We ran DFT (PBEsol) on rock-salt CdTe (space group Fm-3m) and found that its DOS within ~0.2 eV of EF is 0.446 states/eV per atom, its average vF is 5.669 10⁵ m/s, its Voigt–Reuss–Hill shear modulus is 20.85 GPa, its E_Hill is 55.69 GPa, its second-order elastic constant C11 is 100.4 GPa and its second-order elastic constant C12 is 34.39 GPa. Measurements on CdTe (F-43m) find a shear modulus of 14.2 GPa. Measurements on CdTe (cubic, F-43m) find a Young's modulus of 36.52 GPa.
When orthorhombic Cd3 Mg1 S2 Se2 (space group Amm2) (biaxially strained by +2.4% in the (010) plane) is calculated with DFT (PBEsol), the hole conductivity effective mass (directional harmonic mean) is 0.277 mₑ, the strain energy is 7.373 meV atom⁻¹ and the mean in-plane stress (negative in compression) is 2.017 GPa.